First-principles data

compound; functional; remark; Ta-N bond length within the adsorbate [Å]; N-H bond length within the adsorbate [Å]
Ta(NH2)(HI)I3 adsorbed on N-terminated ε-TaN(10-11); rev-vdW-DF2; some starts fell apart, so it may be short-lived; 2.15; 1.03